[HSE06] Si-doped m-HfO2 (P21/c), 9.38 cat% Si, stress-free, one quasi-random Hf29Si3O64 cell (remark: not checked against measurements; the monoclinic phase is strongly distorted): shortest edge length of the pseudo-cubic unit cell = 5.073 angstrom, intermediate pseudocubic lattice parameter = 5.081 angstrom, max(apc, bpc, cpc) = 5.353 angstrom
[RPBE//rev-vdW-DF2] surface reaction Al(CH3)2ClF* → Al(CH3)2F* + Cl* on the Al-terminated γ-TiAl(110) surface: activation energy from the adsorbed reactant = 0.63 eV
[rev-vdW-DF2] fluorine at the coincidence interface joining Ir(111) to a graphene bilayer, one solute atom per 0.83 nm², matched at 13:16 surface cells, rotated by 13.9°, graphene strained by -0.5% and -0.5% (remark: not checked against measurements; an idealized interface, with no sites tried inside the graphene): lowest segregation energy, referenced to a substitutional site in bulk Ir (negative values favour segregation) = -3.41 eV
[LDA] cerium-doped Hf0.5Zr0.5O2, antipolar orthorhombic phase (Pbca), dopant concentration 6.25% of cation sites, clamped to the polar phase's (111) plane at +3% biaxial strain, in its own lowest orientation, one quasi-random Hf15Zr15Ce2O64 cell (remark: not checked against measurements): relative energy with respect to the ferroelectric Pca2_1 film = -5.3 meV per formula unit
[r2SCAN ΔSCF on r2SCAN+rVV10 geometries] Ir(111) with one fcc-bound O atom per four top-layer Ir atoms (2×2 periodicity), O atom (bonded to C, and to Ir of the surface) of intact adsorbed CF3COOH, coverage 0.98 per nm² (remark: not checked against measurements; at best metastable, as a reacted form is lower; a bond of the surface opens): chemical shift of the oxygen 1s binding energy relative to oxygen bonded to carbon in CF3COOH vapour, corrected by adding the work function of the adsorbate-free surface = -3.43 eV, O 1s CLS in the initial-state approximation, relative to O bonded to C in gas-phase CF3COOH, after addition of the adsorbate-free slab's work function = 0.26 eV, final-state relaxation contribution to the O 1s chemical shift from oxygen bonded to carbon in the free CF3COOH molecule, vacuum-referenced by adding the adsorbate-free surface's work function = -3.69 eV
[transition-state theory on r2SCAN+rVV10] amorphous Si3N4 with 4.3 NH2 and 4.3 NH per 100 Å² of surface, reaction N-H* + HfCl4 → N-HfCl3* + HCl at a full inhibitor layer of acetylacetone (enol) (bound by Hacac + NH2* → C5H7O2* + NH3; 3.4 per nm²), less one molecule per cell,, 1.16 nm² cell, gas at 10 Pa (remark: not checked against measurements; from a constrained structure, not a true saddle; its edge-sharing tetrahedra may be unusually reactive; one patch of a glass that a learned potential made; the slab has a lower form; with estimated vibrations): Arrhenius Ea of the reaction from the adsorbed state at 250 °C = 1.28 eV, log10 of the first-order pre-exponential factor for reaction of the adsorbed species in s⁻¹ at 250 °C = 13.1, log10 of the rate constant from the adsorbed state in s⁻¹ at 250 °C = 0.8, log10 of the reactive sticking probability at 250 °C = -7.1
[rev-vdW-DF2//r2SCAN+rVV10] bare Ru(0001) surface, reaction [C2H3O2]* + MoCl5 → Cl* + [C2H3O2]MoCl4* at a full inhibitor layer of acetic acid (bound by AcOH → C2H3O2* + ½ H2; 7.6 per nm²), 1.57 nm² cell (remark: not checked against measurements): transition-state energy referenced to the reactants at infinite separation = 1.15 eV, reaction energy from the separated reactants to the adsorbed products = 0.27 eV
[HSE06 + transition-state theory with r2SCAN prefactors] V_O in low-density a-InGaZnO4 (5.24 g/cm³), 168-atom sample no. 4 (remark: a learned potential made the glass; not checked against measurements): log D (base 10, D in cm²/s) at 100 °C with EF pinned at the CBM and trapping in the 0 charge state = -25.8, log D (base 10, D in cm²/s) at 200 °C with EF pinned at the CBM and trapping in the 0 charge state = -20.9, log D (base 10, D in cm²/s) at 300 °C with EF pinned at the CBM and trapping in the 0 charge state = -17.8, log D (base 10, D in cm²/s) at 400 °C with EF pinned at the CBM and trapping in the 0 charge state = -15.5
[ωB97M-V//ωB97X-D3(BJ) (ωB97X-V for some structures)] MoOCl4 + AlH3 → MoH(O)Cl3 + AlH2Cl (gas-phase ligand exchange): Eckart tunneling coefficient of the highest-lying transition state at 100 °C = 1, Eckart tunneling coefficient of the highest-lying transition state at 200 °C = 1, Eckart tunneling coefficient of the highest-lying transition state at 300 °C = 1, Eckart tunneling coefficient of the highest-lying transition state at 400 °C = 1
[HSE06 on r2SCAN geometries] amorphous Ga-Zn oxide (Ga:Zn = 1:5), Ga atom (neighbours O at 1.79, 1.83 and 1.93 Å; nearest metal Zn at 2.82 Å; 1.78 Å from the defect) with the most spin in its sphere at an O vacancy (charge +1; the missing O was bonded to 1 Ga and 2 Zn; nearest metals Ga at 1.8 Å, Zn at 1.8 Å, Zn at 1.8 Å, Zn at 3.1 Å and Zn at 3.4 Å) (remark: a learned potential made the glass; this form is never the stable one in HSE06): local s spin magnetization inside the PAW sphere = 0.055 electrons, p-orbital spin population in the atom's PAW sphere = 0.071 electrons, d-orbital spin population in the atom's PAW sphere = 0.014 electrons
[ωB97M-V//ωB97X-D3(BJ)] gas-phase electron-impact dissociative ionization e + ReO3Cl → ReO2Cl⁺ + O + 2e (remark: not checked against measurements): thermodynamic threshold (T = 0 K) = 15.60 eV
[PBE0-D3(BJ)] gaseous [MoMe5]2 (remark: a ground state's spin is unsure): energy of the triplet relative to the singlet = 0.1 kJ mol⁻¹
[LAK on r2SCAN geometries] amorphous mixed oxide of indium, gallium and zinc in the atomic proportions 1:1:2, In atom (bonded to 6 O; 3.34 Å from the defect) at interstitial H (charge -1; as H on metal; nearest metals Ga at 1.6 Å, Zn at 1.9 Å, Zn at 2.3 Å, In at 3.0 Å and Zn at 3.2 Å) (remark: such values missed their lab check, which had only other elements; a learned potential made the glass; usually not the lowest form at this charge; includes a lasting rearrangement of the glass): nuclear quadrupole interaction constant C_Q(¹¹⁵In) = -249 MHz
[r2SCAN] cobalt monosilicide (CoSi) (space group #198), free-standing [111] nanowire (d = 0.59 nm), 20 atoms per repeat, as Co10Si10 (remark: not checked against measurements; magnetic here, unlike the bulk, perhaps spuriously): energy per atom relative to the bulk crystal at 0 K = 1.164 eV per atom, excess energy normalized by the nominal surface area at 0 K = 2.63 J/m²
[transition-state theory on rev-vdW-DF2//r2SCAN+rVV10] clean Si(001)-(2×1) apart from the reaction site, reaction F* + H* → HF(g) (recombinative desorption) at neighbouring atoms of two dimers in one row (Si-F and Si-H), 2.36 nm² cell (remark: r2SCAN+rVV10 missed its lab check on barriers; the products lie above the transition state): log₁₀ of the first-order rate constant for barrier crossing at 400 °C, in s⁻¹ = -4.9, log₁₀ of the first-order rate constant for barrier crossing at 600 °C, in s⁻¹ = -0.8, log₁₀ of the first-order rate constant for barrier crossing at 800 °C, in s⁻¹ = 1.8, log₁₀ of the first-order rate constant for barrier crossing at 1000 °C, in s⁻¹ = 3.6
[scalar-relativistic CCSD(T)] Na + Os system (two neutral atoms in free space), lowest electronic state found, head-on collision, by centre-of-mass energy (remark: not checked against measurements): apsis of the collision at 300 eV = 0.752 angstrom, apsis of the collision at 1000 eV = 0.533 angstrom